| formula | space group | case | theory | remark | result |
|---|---|---|---|---|---|
| BaGa2GeS6 | P1 | - | r2SCAN | - | high-frequency dielectric constant 5.29; ionic dielectric constant 7.79; index of refraction 2.30; birefringence magnitude 0.072; reflectivity below the band gap 0.155; electronic dipole polarizability 33.2 Å³ per formula unit |
| HgCdTe2 | Pnma | at 300 K | r2SCAN+rVV10 | - | wavenumber below which vibrational modes carry 50% of the heat current 19 1/cm; wavenumber below which vibrational modes carry 90% of the heat current 47 1/cm |
| NiPd3S4 | P4_2/m | - | r2SCAN + spin-orbit coupling | The undoped crystal's own electrons and holes change the coefficient by 10 μV/K or more up to 10¹⁸ per cm³ at 300 K, up to 10²⁰ at 600 K and up to 10²¹ at 900 K, and the second set's often at heavier doping and lower temperature too. Those values, of which some even have their sign reversed, hang on the gap, and on giving electrons and holes the same relaxation time. r2SCAN usually makes a gap too narrow. HSE06 gives these bands a gap of 1.06 eV | thermopower of the undoped material at room temperature assuming DOS-proportional scattering -416 uV/K; thermopower of the undoped material at 600 K assuming DOS-proportional scattering -249 uV/K; thermopower of the undoped material at 900 K assuming DOS-proportional scattering -170 uV/K |
| double perovskite Ba2CoMoO6 | - | - | r2SCAN+U | - | ω_max 774 1/cm; ⟨ωph⟩ 304 1/cm; Debye temperature ΘD based on the mean phonon frequency ⟨ω⟩ 582 K; largest gap in the phonon spectrum 100 1/cm; phonon zero-point energy EZP 56.4 meV per atom; constant-volume specific heat capacity at 298 K 0.387 J g⁻¹ K⁻¹ |
| TeOF2 | P21 | - | r2SCAN+rVV10 and r2SCAN | - | strongest infrared line wavenumber 674 1/cm; absolute infrared intensity of the most intense band 404 km/mol; sum of IR intensities 2198 km/mol; highest polar LO phonon frequency 819 1/cm |
| Ge2Se3S | Cm | - | r2SCAN+rVV10 | - | ω_max 415 1/cm; highest long-wavelength LO phonon frequency ωLO 415 1/cm; ⟨ωph⟩ 177 1/cm; Debye temperature ΘD based on the mean phonon frequency ⟨ω⟩ 339 K; largest gap in the phonon spectrum 46 1/cm; phonon zero-point energy EZP 32.9 meV per atom |
| RhSbAs | P2_1/c | - | r2SCAN + spin-orbit coupling | The undoped crystal's own electrons and holes change the coefficient by 10 μV/K or more up to 10¹⁹ per cm³ at 600 K and up to 10²⁰ at 900 K, and the second set's often at heavier doping and lower temperature too. Those values hang on the gap, and on giving electrons and holes the same relaxation time. r2SCAN usually makes a gap too narrow. HSE06 gives these bands a gap of 0.59 eV | carrier concentration n = p in the undoped material at room temperature 1.4e+16 per cm³; carrier concentration n = p in the undoped material at 600 K 2.3e+18 per cm³; carrier concentration n = p in the undoped material at 900 K 1.9e+19 per cm³ |
| L12 YPd3 | Pm-3m | - | r2SCAN | without LO-TO splitting | ω_max(Γ) 182 1/cm |
| Ba4SnSb4 | P4_2/nmc | at 300 K | r2SCAN+rVV10 | - | κL ∥ a (within one 100 nm grain) 0.88 W/m·K; lattice thermal conductivity along the b axis within a single 100 nm grain 0.88 W/m·K; lattice thermal conductivity along the c axis within a single 100 nm grain 0.74 W/m·K |
| CaSn(BO3)2 | R-3 | Sn 3d core level, reference: white tin, in space group 141 | r2SCAN | - | core-level binding energy referenced to the VBM 484.66 eV; core-level shift -0.24 eV; initial-state component of the XPS chemical shift -2.37 eV; screening correction to the initial-state core-level shift 2.14 eV |
| AuCN | P6mm | - | r2SCAN+rVV10 and r2SCAN | - | strongest infrared line wavenumber 2273 1/cm; absolute infrared intensity of the most intense band 458 km/mol; sum of IR intensities 539 km/mol; highest polar LO phonon frequency 2290 1/cm |
| Ca2Cu5Al5 | Pmmm | - | r2SCAN | - | plasma energy ħω_p along a 5.7 eV; b-axis plasma energy 4.9 eV; ħω_p,c 5.0 eV |
| SrZn2P2 | P-3m1 | p-type transport | HSE06 + spin-orbit coupling | - | Seebeck coefficient α for a doping density of 1e+18/cm³ at 600 K 554 uV/K; Seebeck coefficient α for a doping density of 1e+19/cm³ at 600 K 358 uV/K; Seebeck coefficient α for a doping density of 1e+20/cm³ at 600 K 181 uV/K; Seebeck coefficient α for a doping density of 1e+21/cm³ at 600 K 65 uV/K |
| Au3GeP7 | P21/m | holes | r2SCAN + spin-orbit coupling | The undoped crystal's own electrons and holes change the coefficient by 10 μV/K or more up to 10²⁰ per cm³ at 300 K, up to 10²¹ at 600 K and up to 10²¹ at 900 K, and the second set's often at heavier doping and lower temperature too. Those values hang on the overlap, and on giving electrons and holes the same relaxation time. r2SCAN can close a real gap. HSE06 gives these bands no gap | Seebeck coefficient α for a doping density of 1e+18/cm³ at room temperature 11 uV/K; Seebeck coefficient α for a doping density of 1e+19/cm³ at room temperature 11 uV/K; Seebeck coefficient α for a doping density of 1e+20/cm³ at room temperature 17 uV/K; Seebeck coefficient α for a doping density of 1e+21/cm³ at room temperature 25 uV/K |
| GeRuSe | Pmn21 | electrons | r2SCAN + spin-orbit coupling | The undoped crystal's own electrons and holes change the coefficient by 10 μV/K or more up to 10¹⁸ per cm³ at 600 K and up to 10¹⁹ at 900 K, and the second set's often at heavier doping and lower temperature too. Those values hang on the gap, and on giving electrons and holes the same relaxation time. r2SCAN usually makes a gap too narrow. HSE06 gives these bands a gap of 1.10 eV | Seebeck coefficient α for a doping density of 1e+18/cm³ at 600 K -528 uV/K; Seebeck coefficient α for a doping density of 1e+19/cm³ at 600 K -442 uV/K; Seebeck coefficient α for a doping density of 1e+20/cm³ at 600 K -253 uV/K; Seebeck coefficient α for a doping density of 1e+21/cm³ at 600 K -100 uV/K |
| tetragonal TlSe | I4/mcm | electrons | HSE06 + spin-orbit coupling | - | maximum PF/τ at room temperature with a Seebeck coefficient of at least 100 μV/K in magnitude 7.9 ×10¹⁰ W/(m K² s); maximum PF/τ at 600 K with a Seebeck coefficient of at least 100 μV/K in magnitude 25 ×10¹⁰ W/(m K² s) |
| Nb4VO12 | P1 | - | r2SCAN+U and HSE06 | - | maximum thickness-shear electromechanical coupling coefficient k² 23.5 %; max. e31,f (clamped film) 2.13 C/m²; max. energy harvesting FoM 14.1 GPa |
| MgCd2Se2S | Cmc2_1 | - | r2SCAN and r2SCAN+rVV10 | signs depend on the cell's orientation | ionic part of the EO coefficient r33 -0.67 pm/V; ionic part of the EO coefficient r42 0.41 pm/V; ionic part of the EO coefficient r23 0.37 pm/V; ionic part of the EO coefficient r13 0.35 pm/V; ionic part of the EO coefficient r51 0.25 pm/V |
| YMgCuP2 | P3m1 | at 300 K | r2SCAN | - | median phonon mean free path for heat conduction 12 nm; median group velocity of heat-carrying phonons 2.8 km s⁻¹; median relaxation time of heat-carrying phonons 4.9 ps |
| Sc5Bi4Se | I4/mmm | - | PBEsol + spin-orbit coupling | - | plasma frequency 2.5 eV; rms electron speed at EF 0.42 ×10⁶ m/s; N(EF) for both spins 0.34 per eV per atom; electron-phonon coupling parameter λep 0.38; transport e-ph coupling strength (λtr) 0.48; λtr-weighted median phonon energy 9.2 meV |
| pyrite-type MgSe2 | Pa-3 | - | r2SCAN | - | dω/dP of the highest-frequency phonon 2.5 cm-1/GPa; Gruneisen parameter of the highest phonon mode 0.50; lowest mode gamma of vibrations at 50 cm-1 or higher 0.2; incompressibility 55 GPa |
| Ni3Ti-type ZrPt3 | - | negative charge carriers (e⁻) | r2SCAN + spin-orbit coupling | The undoped crystal's own electrons and holes change the coefficient by 10 μV/K or more up to 10²¹ per cm³ at 300 K, up to 10²¹ at 600 K and up to 10²¹ at 900 K, and the second set's often at heavier doping and lower temperature too. Those values, of which some even have their sign reversed, hang on the overlap, and on giving electrons and holes the same relaxation time. HSE06 gives these bands no gap | Seebeck coefficient α for a doping density of 1e+18/cm³ at 600 K -6 uV/K; Seebeck coefficient α for a doping density of 1e+19/cm³ at 600 K -6 uV/K; Seebeck coefficient α for a doping density of 1e+20/cm³ at 600 K -6 uV/K; Seebeck coefficient α for a doping density of 1e+21/cm³ at 600 K -4 uV/K |
| Ga2GeO5 | Pnnm | at 600 K | r2SCAN | - | wavenumber below which vibrational modes carry 50% of the heat current 74 1/cm; wavenumber below which vibrational modes carry 90% of the heat current 346 1/cm |
| TiSnO4 | I-4m2 | - | r2SCAN | - | 298 K rms displacement ⟨u_c²⟩^(1/2) of titanium atoms 0.061 Å; u_rms of Ti perpendicular to c at 298 K 0.077 Å; 298 K rms displacement ⟨u_c²⟩^(1/2) of tin atoms 0.063 Å; u_rms of Sn perpendicular to c at 298 K 0.059 Å; 298 K rms displacement ⟨u_c²⟩^(1/2) of oxygen atoms 0.072 Å; u_rms of O perpendicular to c at 298 K 0.091 Å |
| EuSO4 | Pnma | - | r2SCAN | has imaginary modes; without LO-TO splitting | ω_max(Γ) 1236 1/cm |
| Mg2ScTaO6 | R3 | at 600 K | r2SCAN | - | lattice thermal conductivity κL in the a direction 4.1 W/m·K; κL along b 4.1 W/m·K; κL along c 4.0 W/m·K |
| CaGa3Al | I4mm | Ca 2p3/2 core level | HSE06 | - | binding energy relative to the Fermi level 345.59 eV |
| Ba2CuSi2O7 | P-42_1m | - | r2SCAN and HSE06 | - | strongest infrared line wavenumber 886 1/cm; absolute infrared intensity of the most intense band 2196 km/mol; sum of IR intensities 8023 km/mol; highest polar LO phonon frequency 1046 1/cm |
| defect chalcopyrite HgAl2S4 | - | - | r2SCAN | - | Hg RMS displacement per axis at 0 K 0.043 Å; Al RMS displacement per axis at 0 K 0.053 Å; S RMS displacement per axis at 0 K 0.053 Å |
| Ag2HgSiSe4 | I-42m | - | r2SCAN+rVV10 and r2SCAN | - | ⟨ε∞⟩ 9.09 |
| Sr3MgTa2O9 | P-3m1 | negative charge carriers (e⁻) | r2SCAN + spin-orbit coupling | - | Seebeck coefficient α for a doping density of 1e+18/cm³ at room temperature -455 uV/K; Seebeck coefficient α for a doping density of 1e+19/cm³ at room temperature -262 uV/K; Seebeck coefficient α for a doping density of 1e+20/cm³ at room temperature -112 uV/K; Seebeck coefficient α for a doping density of 1e+21/cm³ at room temperature -58 uV/K |
| Bi2Si3O9 | P6_3/m | - | r2SCAN | - | constant-volume specific heat capacity at 298 K 0.365 J g⁻¹ K⁻¹ |